CHOH adsorbed on the Ru(10-11) surface
functional: RPBE//rev-vdW-DF2
remark: the same calculation in rev-vdW-DF2 missed its lab check; some starts fell apart, so it may be short-lived
formation energy referenced to gas-phase CH4, H2O and H2: 1.71 eV

an isolated pair of neutral P and Cs atoms, lowest electronic state found, head-on collision, by centre-of-mass energy
functional: scalar-relativistic MP2
remark: not checked against measurements
turning-point distance for a collision energy of 1 eV: 2.244 Å
turning-point distance for a collision energy of 3 eV: 1.989 Å
turning-point distance for a collision energy of 10 eV: 1.710 Å
turning-point distance for a collision energy of 30 eV: 1.445 Å
turning-point distance for a collision energy of 100 eV: 1.133 Å
turning-point distance for a collision energy of 300 eV: 0.835 Å

bare Mo(110) surface, reaction Ru(tmm)(CO)3 → Ru(tmm)(CO)2* + CO* (Ru(tmm)(CO)3 = tricarbonyl(trimethylenemethane)ruthenium) at a full inhibitor layer of pyridine (bound by pyridine → C5H4N* + ½ H2; 4.6 per nm²), lateral cell area: 1.54 nm²
functional: optB88-vdW//r2SCAN+rVV10
remark: not checked against measurements; from a constrained structure, not a true saddle
ETS relative to the separated reactants: 2.56 eV
ETS − EIS, with the adsorbed state as initial state (IS): 3.17 eV
shift of the transition-state energy by the inhibitor, inhibited less uninhibited surface, each at its best site: 7.05 eV

amorphous InGaZnO4 of low density (4.75 g/cm³), O atom (bonded to 2 In, 1 Ga and 1 Zn at 1.92 to 2.29 Å), defect-free, quenched sample 1
functional: HSE06 on r2SCAN geometries
remark: such values missed their lab check; a learned potential made the glass
C_Q(¹⁷O): -2.24 MHz

the gas-phase dissociative electron attachment e⁻ + CCl3Br → CCl3 + Br⁻
functional: PBE0-D3(BJ)//ωB97X-D3(BJ)
remark: not checked against measurements
thermochemical onset at 0 K: -1.13 eV

α-Al2O3 (space group No. 167), lanthanum at the aluminum position, charge +2, spin 1, about C1 symmetry, nucleus: O with 3 Al at 1.87 to 1.95 Å, 1 O at 2.12 Å and 1 La at 2.22 Å, 2.12 Å from the atom with the most spin
functional: HSE06
¹⁷O hyperfine coupling (Axx + Ayy + Azz)/3: -35.6 MHz
¹⁷O dipolar hyperfine coupling T (A∥ = a_iso + 2T): -27.9 MHz
¹⁷O quadrupole coupling constant: -4.82 MHz
EFG asymmetry (Vxx − Vyy)/Vzz: 0.37
local spin population from Voronoi analysis: 0.327 electrons
s-orbital spin population in the atom's PAW sphere: 0.011 electrons

NiSi2 (space group No. 225), free-standing 1.24 nm thick (111) film, 12-atomic-layer slab, both surfaces Si-terminated, unrelaxed spacing of 0.78 Å to the subsurface Ni layer, ordered F adlayer (8 atoms/nm²) on the top surface, T = 300 K, transport along [1-21]
functional: r²SCAN
remark: not checked against measurements
ballistic electrical conductance per unit width with a rigid -0.2 eV shift of the Fermi level: 7.80 G₀/nm
ballistic electrical conductance per unit width with a rigid -0.1 eV shift of the Fermi level: 7.56 G₀/nm
ballistic electrical conductance per unit width with a rigid +0.1 eV shift of the Fermi level: 7.15 G₀/nm
ballistic electrical conductance per unit width with a rigid +0.2 eV shift of the Fermi level: 8.29 G₀/nm

reaction in which HCl cleaves the Ge–N bond of Ge(OH)3-NH2, a model fragment of an oxidised germanium nitride surface, in an aqueous medium, with 3 extra water molecules treated explicitly, 1 mol L⁻¹ preassembled etchant, via an associative pathway
functional: r2SCAN-D4/SMD//B3LYP-D4
remark: this method missed its lab check
Gibbs energy of activation at 25 °C taken as the largest increase from the reactants or any preceding minimum on or off the reaction path: 43.3 kJ mol⁻¹
log10(k_Eyring/s⁻¹) per bond at 25 °C with 1 mol/L pre-associated etchant: 5.2

dissociation of adsorbed COOH into adsorbed COH and O on Pt(111)
functional: rev-vdW-DF2
remark: not checked against measurements
surface reaction energy ΔE, each adsorbate in its own cell: 0.58 eV

wurtzite GaN, pair made of a hydrogen interstitial and a gallium vacancy, total magnetic moment 2 μB for q = 0 and 1 μB for q = -1
functional: r²SCAN
remark: the spin is unsure
mass-weighted structural difference ΔQ = (Σ mi ΔR_i²)^½ between charge states 0 and -1: 1.54 amu^½ Å
maximum atomic displacement between charge states 0 and -1: 0.08 Å

pseudomorphic Co/Ni(110)
functional: PBEsol
remark: the same calculation in r2SCAN+rVV10 missed its lab check on wetting; the program warned about an electronic state
formation energy per atom of monolayer 1 relative to the unstrained bulk metal (negative = wetting): 0.12 eV
energy cost per atom of growing monolayer 3 from strain-free bulk metal: 0.00 eV
formation energy of the first monolayer per unit area, from the bulk metal and the bare substrate: 0.22 J/m^2
cohesive energy per atom of the first monolayer on the substrate, including film–substrate bonding, vs. free atoms (positive = bound): 5.70 eV

gas-phase ion-pair dissociation e⁻ + GeH3(NCO) → GeH2(NCO)⁺ + H⁻ + e⁻
functional: PBE0-D3(BJ)//ωB97X-D3(BJ)
remark: not checked against measurements
thermochemical onset at 0 K: 10.62 eV